| Formula | Method | Remark | Result | measured |
|---|---|---|---|---|
| interface of AlGaN (Al content 18.75%) with In$_{0.125}$Al$_{0.75}$Ga$_{0.125}$N, pseudomorphic on Al$_{0.1875}$Ga$_{0.8125}$N(0001) | HSE06 with spin–orbit coupling | this method failed a lab check: barrier for holes | valence band offset of Al$_{0.1875}$Ga$_{0.8125}$N with respect to In$_{0.125}$Al$_{0.75}$Ga$_{0.125}$N 0.221 eV | - |
| interface of GaN with AlN, pseudomorphic on GaN(0001) | HSE06 with spin–orbit coupling | this method failed a lab check: barrier for holes | valence band offset of GaN with respect to AlN 0.494 eV | the interface of AlN with GaN: valence band offset = 0.7 eV (in size, XPS) |
| Mg0.125Cd0.125Zn0.75O/Mg0.25Cd0.125Zn0.625O on ZnO(10−10) | HSE06 with spin–orbit coupling | this method failed a lab check: barrier for holes | valence band offset of Mg$_{0.125}$Cd$_{0.125}$Zn$_{0.75}$O with respect to Mg$_{0.25}$Cd$_{0.125}$Zn$_{0.625}$O 0.173 eV | - |
| interface of GaN with AlGaN (Al content 50%), pseudomorphic on GaN(0001) | HSE06 with spin–orbit coupling | this method failed a lab check: barrier for holes | valence band offset of GaN with respect to Al$_{0.5}$Ga$_{0.5}$N 0.340 eV | - |
| interface of GaAs with SiGe (Ge content 96.875%), pseudomorphic on GaAs(110) | HSE06 with spin–orbit coupling | - | valence band offset of GaAs with respect to Si$_{0.03125}$Ge$_{0.96875}$ -0.568 eV; calculated band gap of GaAs 1.30 eV; calculated band gap of Si$_{0.03125}$Ge$_{0.96875}$ 0.720 eV | - |
| interface of ZnTe with AlGaSb (Al content 75%), pseudomorphic on ZnTe(110) | HSE06 with spin–orbit coupling | - | valence band offset of ZnTe with respect to Al$_{0.75}$Ga$_{0.25}$Sb -0.582 eV; calculated band gap of ZnTe 1.99 eV; calculated band gap of Al$_{0.75}$Ga$_{0.25}$Sb 1.29 eV | - |
| interface of β-(Al0.375Ga0.625)2O3 with β-(Al0.75Ga0.25)2O3, pseudomorphic on β-(Al0.375Ga0.625)2O3(010) | a dielectric-dependent hybrid with spin–orbit coupling | this method failed a lab check: barrier for holes | valence band offset of β-(Al0.375Ga0.625)2O3 with respect to β-(Al0.75Ga0.25)2O3 0.157 eV | - |
| interface of AlGaN (Al content 75%) with AlN, pseudomorphic on AlN(0001) | HSE06 with spin–orbit coupling | this method failed a lab check: barrier for holes | valence band offset of Al$_{0.75}$Ga$_{0.25}$N with respect to AlN 0.135 eV | - |
| interface of SrSn$_{0.25}$Ti$_{0.75}$O$_{3}$ with LaAlO$_{3}$, pseudomorphic on La$_{0.5}$Y$_{0.5}$Al$_{0.5}$Sc$_{0.5}$O$_{3}$(001) | a dielectric-dependent hybrid with spin–orbit coupling | - | valence band offset of SrSn$_{0.25}$Ti$_{0.75}$O$_{3}$ with respect to LaAlO$_{3}$ -0.152 eV; calculated band gap of SrSn$_{0.25}$Ti$_{0.75}$O$_{3}$ 3.89 eV; calculated band gap of LaAlO$_{3}$ 5.42 eV | - |
| SrHfO3/PbTiO3 on KNbO3(001) | a dielectric-dependent hybrid with spin–orbit coupling | - | valence band offset of SrHfO$_{3}$ with respect to PbTiO$_{3}$ -1.52 eV; calculated band gap of SrHfO$_{3}$ 6.32 eV; calculated band gap of PbTiO$_{3}$ 2.36 eV | - |
| interface of β-Al$_{0.5}$In$_{0.25}$Ga$_{1.25}$O$_{3}$ with β-(Al$_{0.125}$Ga$_{0.875}$)$_{2}$O$_{3}$, pseudomorphic on β-AlIn$_{0.5}$Ga$_{0.5}$O$_{3}$($\bar{2}$01) | a dielectric-dependent hybrid with spin–orbit coupling | this method failed a lab check: barrier for holes | valence band offset of β-Al0.5In0.25Ga1.25O3 with respect to β-(Al0.125Ga0.875)2O3 0.122 eV | - |
| interface of β-Al$_{0.75}$In$_{0.25}$GaO$_{3}$ with β-Ga$_{2}$O$_{3}$, pseudomorphic on β-Al$_{0.25}$In$_{0.25}$Ga$_{1.5}$O$_{3}$($\bar{2}$01) | a dielectric-dependent hybrid with spin–orbit coupling | this method failed a lab check: barrier for holes | valence band offset of β-Al$_{0.75}$In$_{0.25}$GaO$_{3}$ with respect to β-Ga$_{2}$O$_{3}$ 0.0347 eV | - |
| interface of β-AlGaO$_{3}$ with β-(Al$_{0.25}$Ga$_{0.75}$)$_{2}$O$_{3}$, pseudomorphic on β-Al$_{1.5}$Ga$_{0.5}$O$_{3}$($\bar{2}$01) | a dielectric-dependent hybrid with spin–orbit coupling | this method failed a lab check: barrier for holes | valence band offset of β-AlGaO3 with respect to β-(Al0.25Ga0.75)2O3 -0.176 eV | - |
| interface of La$_{0.5}$Bi$_{0.5}$ScO$_{3}$ with SrHfO$_{3}$, pseudomorphic on NdScO$_{3}$(001) | a dielectric-dependent hybrid with spin–orbit coupling | - | valence band offset of La$_{0.5}$Bi$_{0.5}$ScO$_{3}$ with respect to SrHfO$_{3}$ 1.16 eV; calculated band gap of La$_{0.5}$Bi$_{0.5}$ScO$_{3}$ 3.83 eV; calculated band gap of SrHfO$_{3}$ 6.32 eV | - |
| LaScO3/KNbO3 on KNbO3(001) | a dielectric-dependent hybrid with spin–orbit coupling | - | valence band offset of LaScO$_{3}$ with respect to KNbO$_{3}$ -0.103 eV; calculated band gap of LaScO$_{3}$ 6.20 eV; calculated band gap of KNbO$_{3}$ 2.89 eV | - |
| GaN/In0.3125Al0.25Ga0.4375N on GaN(10−10) | HSE06 with spin–orbit coupling | this method failed a lab check: barrier for holes | valence band offset of GaN with respect to In$_{0.3125}$Al$_{0.25}$Ga$_{0.4375}$N -0.0536 eV | - |
| interface of AlGaAs (Al content 43.75%) with Ge, pseudomorphic on GaAs(110) | HSE06 with spin–orbit coupling | - | valence band offset of Al$_{0.4375}$Ga$_{0.5625}$As with respect to Ge -0.875 eV; calculated band gap of Al$_{0.4375}$Ga$_{0.5625}$As 1.92 eV; calculated band gap of Ge 0.711 eV | - |
| interface of SrSn$_{0.75}$Ti$_{0.25}$O$_{3}$ with Ca$_{0.5}$Pb$_{0.5}$Zr$_{0.5}$Hf$_{0.5}$O$_{3}$, pseudomorphic on SrSn$_{0.75}$Ti$_{0.25}$O$_{3}$(001) | a dielectric-dependent hybrid with spin–orbit coupling | - | valence band offset of SrSn$_{0.75}$Ti$_{0.25}$O$_{3}$ with respect to Ca$_{0.5}$Pb$_{0.5}$Zr$_{0.5}$Hf$_{0.5}$O$_{3}$ -1.45 eV; calculated band gap of SrSn$_{0.75}$Ti$_{0.25}$O$_{3}$ 5.16 eV; calculated band gap of Ca$_{0.5}$Pb$_{0.5}$Zr$_{0.5}$Hf$_{0.5}$O$_{3}$ 4.46 eV | - |
| SrHfO3/SrHf0.5Sn0.5O3 on LaScO3(001) | a dielectric-dependent hybrid with spin–orbit coupling | - | valence band offset of SrHfO$_{3}$ with respect to SrHf$_{0.5}$Sn$_{0.5}$O$_{3}$ 0.204 eV; calculated band gap of SrHfO$_{3}$ 6.40 eV; calculated band gap of SrHf$_{0.5}$Sn$_{0.5}$O$_{3}$ 6.80 eV | - |
| interface of KTaO$_{3}$ with SrHfO$_{3}$, pseudomorphic on KTaO$_{3}$(001) | a dielectric-dependent hybrid with spin–orbit coupling | - | valence band offset of KTaO$_{3}$ with respect to SrHfO$_{3}$ 0.172 eV; calculated band gap of KTaO$_{3}$ 3.77 eV; calculated band gap of SrHfO$_{3}$ 6.31 eV | - |
| interface of β-(Al$_{0.125}$Ga$_{0.875}$)$_{2}$O$_{3}$ with β-Ga$_{2}$O$_{3}$, pseudomorphic on β-AlIn$_{0.5}$Ga$_{0.5}$O$_{3}$(010) | a dielectric-dependent hybrid with spin–orbit coupling | this method failed a lab check: barrier for holes | valence band offset of β-(Al0.125Ga0.875)2O3 with respect to β-Ga2O3 0.0355 eV | - |
| interface of GeSn (Sn content 6.25%) with Hg$_{0.125}$Mg$_{0.875}$S$_{0.75}$Se$_{0.25}$, pseudomorphic on In$_{0.3125}$Ga$_{0.6875}$As(110) | HSE06 with spin–orbit coupling | - | valence band offset of Ge$_{0.9375}$Sn$_{0.0625}$ with respect to Hg$_{0.125}$Mg$_{0.875}$S$_{0.75}$Se$_{0.25}$ 2.62 eV; calculated band gap of Ge$_{0.9375}$Sn$_{0.0625}$ 0.181 eV; calculated band gap of Hg$_{0.125}$Mg$_{0.875}$S$_{0.75}$Se$_{0.25}$ 3.03 eV | - |
| interface of InPSb (Sb content 12.5%) with HgZnSe (Hg content 37.5%), pseudomorphic on InP(110) | HSE06 with spin–orbit coupling | - | valence band offset of InP$_{0.875}$Sb$_{0.125}$ with respect to Hg$_{0.375}$Zn$_{0.625}$Se 0.448 eV; calculated band gap of InP$_{0.875}$Sb$_{0.125}$ 0.959 eV; calculated band gap of Hg$_{0.375}$Zn$_{0.625}$Se 1.08 eV | - |
| CaZrO3/LaAl0.5Sc0.5O3 on SrTiO3(001) | a dielectric-dependent hybrid with spin–orbit coupling | - | valence band offset of CaZrO$_{3}$ with respect to LaAl$_{0.5}$Sc$_{0.5}$O$_{3}$ -0.433 eV; calculated band gap of CaZrO$_{3}$ 6.23 eV; calculated band gap of LaAl$_{0.5}$Sc$_{0.5}$O$_{3}$ 6.46 eV | - |